ωB97X-D3(BJ) gives gaseous AsCl2Br⁻ (doublet, anion of: bromodichloroarsine) a smallest arsenic–chlorine internuclear separation (central atom to ligand) of 2.187 angstrom, a largest As–Cl separation between centre and ligand of 2.413 angstrom, an As–Br distance of 2.644 angstrom, a smallest Br–As–Cl bond angle of 92 °, a maximum Br-As-Cl angle of 176 ° and an angle Cl-As-Cl of 92 °.